Computed values

CdCN2 (R-3m), carriers: holes, per-atom: 0.05; DFT-PBEsol; superconducting temperature with 0.05 holes per atom 0.0 K; superconducting temperature by anisotropic theory with 0.05 holes per atom 0.0 K; electron-phonon coupling λ with 0.05 holes per atom 0.19; logarithmic mean energy of the phonons that couple with 0.05 holes per atom 21.1 meV
CaB2C2 (I4/mcm), carriers: holes, per-atom: 0.05; DFT-PBEsol; superconducting temperature with 0.05 holes per atom 68.4 K; superconducting temperature by anisotropic theory with 0.05 holes per atom 66.0 K; electron-phonon coupling λ with 0.05 holes per atom 1.28; logarithmic mean energy of the phonons that couple with 0.05 holes per atom 53.5 meV